First-principles data

formula & symmetry & functional & result \\
\hline
tetragonal MgB₂O₄ (magnesium metaborate) & I4̄ & r²SCAN & ρ_calc 3.16 g/cm3; energy relative to the most stable decomposition products 57 meV per atom; cohesive energy Ec 6.31 eV atom⁻¹ \\
monoclinic Cs₂KLi₂I₅ & C2/m & r²SCAN & heat of formation -1.61 eV atom⁻¹ \\